DFT results

When Ge3SbI5 (P3m1) is calculated with r2SCAN+rVV10, the ρ_calc is 5.11 g/cm^3, the energy relative to competing phases is 51 meV/atom and the cohesive energy per atom is 2.69 eV per atom.

When copper thiophosphate (I-42m) is calculated with r2SCAN+rVV10, the ρ_calc is 4.28 g/cm^3, the energy relative to competing phases is 7 meV/atom and the cohesive energy per atom is 3.90 eV per atom.

When LaPt2As2 (lanthanum platinum arsenide) (P4/nmm) is calculated with r2SCAN meta-GGA, the ρ_calc is 11.38 g/cm^3, the energy relative to competing phases is 69 meV/atom, the cohesive energy per atom is 5.23 eV per atom and the N(EF) is 0.26 per eV per atom.

We ran r2SCAN+U+rVV10 on manganese(III) oxide (Cc) and found that its ρ_calc is 5.11 g/cm^3 and its energy relative to competing phases is 47 meV/atom. Measurements on Mn2O3 (Ia-3) find a density of 4.81 g/cm³ (given as specific gravity).

When RbLaBe4P4 (rubidium lanthanum beryllium phosphide) (P4/mmm) (treated as non-magnetic) is calculated with r2SCAN meta-GGA, the ρ_calc is 3.61 g/cm^3, the cohesive energy per atom is 4.08 eV per atom and the N(EF) is 0.136 per eV per atom.

When intermetallic BaZn5 (Cmcm) is calculated with r2SCAN meta-GGA, the ρ_calc is 6.54 g/cm^3, the energy relative to competing phases is -49 meV/atom, the cohesive energy per atom is 1.83 eV per atom and the N(EF) is 0.37 per eV per atom.

We ran r2SCAN meta-GGA on Rh2Sb (Pnma) and found that its ρ_calc is 11.28 g/cm^3, its cohesive energy per atom is 4.85 eV per atom and its N(EF) is 0.62 per eV per atom.

We ran r2SCAN meta-GGA on V3ReB4 (vanadium rhenium boride) (Pmm2) and found that its ρ_calc is 8.64 g/cm^3, its cohesive energy per atom is 6.57 eV per atom and its N(EF) is 0.42 per eV per atom.